DFT results

Crystal & Symmetry & System & Method & Volume per atom [Å³ per atom] \\
\hline
Zr4RuRh & P4/mmm & - & MS-B86bl & 19 \\
TaCu5 & P4/mmm & - & DFT (PBEsol) & 12 \\
TiNb4 & C2/m & -1.6% uniaxial strain along [100] & PET-OMat-S (machine-learned potential) & 18 \\
Mg2CdHg4Te7 & R3m & - & hybrid DFT (HSE06) & 35 \\
VTiNbS6 & Cm & -1.5% uniaxial strain along [010] & rev-vdW-DF2 & 18 \\
Sc4Rh3Cu & P4/mmm & - & DFT (r2SCAN) & 17 \\
Ca2CrO4 & I4/mmm & - & SevenNet-l3i5 (machine-learned potential) & 12 \\
NbMo & Pm-3m & - & hybrid DFT (HSE06) & 16 \\